Simulation summary

Within TASK, In-on-Si substitutional defect near the amorphous SiO₂/amorphous InGaZnO₄ heterointerface (distance to interface 2 = 5.8 Å, in a-SiO₂, O coordination number 4) (remark: one site in one model; a metastable level in HSE06; involves a charge at which the stack's own anions bond to each other; not converged with the cell's size; the same calculation in HSE06 missed its lab check) is found to have a transition level above valence band of amorphous InGaZnO4 (+1/0) of 1.04 eV.
Within TASK, interstitial O near the interface of amorphous HfO2 on amorphous InGaZnO4 (3.2 Å into the amorphous HfO2 from interface 2, bonded to 1 Hf + 1 O at charge +2, bonded to 1 Ga + 2 In + 1 Zn at charge -2) (remark: one site in one model; one charge is only metastable; the glass itself may hold the carrier; not converged with the cell's size; its depth differs with its charge; the same calculation in HSE06 missed its lab check) is found to have a transition level above valence band of amorphous InGaZnO4 (+2/+1) of 0.22 eV.
Within HSE06, C_O + F near the interface of amorphous Al₂O₃ on amorphous InGaZnO₄ (distance from interface 1 into the amorphous InGaZnO₄: 1.2 Å) (remark: one site in one model; one charge is only metastable; the glass itself may hold the carrier; the defect moves or rebonds away from this site; includes a wider rearrangement of the stack; its depth differs with its charge; this method missed its lab check) is found to have a transition level above valence band of amorphous InGaZnO4 (+1/0) of 2.93 eV.